encounter complex of the gas-phase oxidative addition Rh(Me-amd)(CO) + HF -> RhH(Me-amd)F(CO), singlet; Me-amd: N,N'-dimethylacetamidinate / ωB97X-D3(BJ) / F–H distance (bond broken in the reaction): 0.96 Å / Mayer bond order for the fluorine–hydrogen bond that undergoes cleavage in the reaction: 0.90 / rhodium–fluorine distance for the bond that the reaction forms: 3.66 Å / Rh-F Mayer bond order (bond formed by the reaction): 0.02 / rhodium–hydrogen distance for the bond that the reaction forms: 2.83 Å / Rh-H Mayer bond order (bond formed by the reaction): 0.00
transition state of the gas-phase oxidative addition Rh(EtCp) + HF → RhH(EtCp)F, reaction in the triplet state / ωB97X-D3(BJ) / distance between the F and H atoms of the bond being broken: 1.40 Å / Mayer bond order for the F-H bond being cleaved: 0.28 / bond-forming Rh···F distance: 2.09 Å / Mayer bond index for the forming Rh-F bond: 0.44 / bond-forming Rh···H distance: 1.56 Å / Mayer bond index for the forming Rh-H bond: 0.64